crystal, symmetry, case, theory, remark, result
wurtzite ZnO, P63mc, "Er on Zn's site, with the pure elements as reservoirs", rev-vdW-DF2 with HSE06 band edges, the guest's 4f shell is frozen; not checked against measurements, formation energy ΔEf with the Fermi level at the center of the bandgap -4.61 eV; ground-state defect charge for EF − EV = Eg/2 1 e
α-calcium difluoride, -, "nickel interstitial, atoms exchanged with reservoirs of the pure elements", r²SCAN with HSE06 band edges, a lower state may be missing; not checked against measurements, formation energy ΔEf with the Fermi level at the center of the bandgap 3.30 eV; ground-state defect charge for EF − EV = Eg/2 1 e
GeSi3, P-4m2, "interstitial Li, an ordered alloy, with the pure elements as reservoirs", rev-vdW-DF2 with HSE06 band edges, a lower state may be missing; not checked against measurements, formation energy ΔEf with the Fermi level at the center of the bandgap -0.07 eV; ground-state defect charge for EF − EV = Eg/2 1 e
2H-tungsten(IV) sulfide, -, "potassium replacing tungsten, atoms exchanged with reservoirs of the pure elements", hybrid DFT (HSE06), not converged with the cell's size; a hybrid suits this metal reservoir poorly; not checked against measurements, formation energy ΔEf with the Fermi level at the center of the bandgap 7.33 eV; ground-state defect charge for EF − EV = Eg/2 -1 e; defect formation energy of the 0 charge state for EF at the valence band edge 7.84 eV; defect formation energy of the -1 charge state for EF at the valence band edge 8.12 eV
diamond cubic elemental silicon, "Fd-3m, no. 227", "phosphorus interstitial, atoms exchanged with reservoirs of the pure elements", r²SCAN with HSE06 band edges, a lower state may be missing; not checked against measurements, formation energy ΔEf with the Fermi level at the center of the bandgap 3.31 eV; ground-state defect charge for EF − EV = Eg/2 1 e
α-tellurium(IV) oxide, -, "yttrium replacing tellurium, atoms exchanged with reservoirs of the pure elements", r²SCAN with HSE06 band edges, not converged with the cell's size; not checked against measurements, formation energy ΔEf with the Fermi level at the center of the bandgap -7.07 eV; ground-state defect charge for EF − EV = Eg/2 -1 e
alpha-gallia, -, "indium replacing gallium, atoms exchanged with reservoirs of the pure elements", hybrid DFT (HSE06), not checked against measurements, formation energy ΔEf with the Fermi level at the center of the bandgap 1.32 eV; ground-state defect charge for EF − EV = Eg/2 0.00 e; defect formation energy of the 0 charge state for EF at the valence band edge 1.32 eV
zirconium oxide (ZrO2), "Pca21, no. 29", "tin replacing zirconium, atoms exchanged with reservoirs of the pure elements", r²SCAN with HSE06 band edges, not checked against measurements, formation energy ΔEf with the Fermi level at the center of the bandgap 6.11 eV; ground-state defect charge for EF − EV = Eg/2 0.00 e
zincblende indium monoantimonide, "F-43m, no. 216", "silicon replacing antimony, atoms exchanged with reservoirs of the pure elements", rev-vdW-DF2 with HSE06 band edges, an unsure finite-size correction; not checked against measurements, formation energy ΔEf with the Fermi level at the center of the bandgap 0.91 eV; ground-state defect charge for EF − EV = Eg/2 -1 e
GaAl7N8, Cm, "Na on Ga's site, an ordered alloy, with the pure elements as reservoirs", r²SCAN with HSE06 band edges, not checked against measurements, formation energy ΔEf with the Fermi level at the center of the bandgap 3.94 eV; ground-state defect charge for EF − EV = Eg/2 -2 e
zincblende gallium monophosphide, "F-43m, no. 216", "zinc interstitial, atoms exchanged with reservoirs of the pure elements", hybrid DFT (HSE06), a lower state may be missing; not checked against measurements, formation energy ΔEf with the Fermi level at the center of the bandgap 2.90 eV; ground-state defect charge for EF − EV = Eg/2 2 e; defect formation energy of the +2 charge state for EF at the valence band edge 0.64 eV
tetragonal rutile tin(IV) oxide, -, "sulfur replacing oxygen, atoms exchanged with reservoirs of the pure elements", r²SCAN with HSE06 band edges, not checked against measurements, formation energy ΔEf with the Fermi level at the center of the bandgap 4.44 eV; ground-state defect charge for EF − EV = Eg/2 0.00 e
cubic BAs, F-43m, "S on As's site, with the pure elements as reservoirs", hybrid DFT (HSE06), not checked against measurements, formation energy ΔEf with the Fermi level at the center of the bandgap 1.14 eV; ground-state defect charge for EF − EV = Eg/2 1 e; defect formation energy of the +1 charge state for EF at the valence band edge 0.22 eV; defect formation energy of the 0 charge state for EF at the valence band edge 1.94 eV
molybdenite (molybdenum(IV) sulfide), "P63/mmc, no. 194", "lithium replacing molybdenum, atoms exchanged with reservoirs of the pure elements", r²SCAN+rVV10 with HSE06 band edges, not checked against measurements, formation energy ΔEf with the Fermi level at the center of the bandgap 4.13 eV; ground-state defect charge for EF − EV = Eg/2 -1 e
aluminium antimonide (AlSb), "F-43m, no. 216", "tungsten interstitial, atoms exchanged with reservoirs of the pure elements", r²SCAN+rVV10 with HSE06 band edges, a lower state may be missing; not checked against measurements, formation energy ΔEf with the Fermi level at the center of the bandgap 4.05 eV; ground-state defect charge for EF − EV = Eg/2 0.00 e
magnesium monoxide (MgO), "Fm-3m, no. 225", "nitrogen replacing oxygen, atoms exchanged with reservoirs of the pure elements", hybrid DFT (HSE06), not checked against measurements, formation energy ΔEf with the Fermi level at the center of the bandgap 5.30 eV; ground-state defect charge for EF − EV = Eg/2 -1 e; defect formation energy of the +3 charge state for EF at the valence band edge 4.73 eV; defect formation energy of the +1 charge state for EF at the valence band edge 5.07 eV; defect formation energy of the 0 charge state for EF at the valence band edge 6.14 eV; defect formation energy of the -1 charge state for EF at the valence band edge 8.57 eV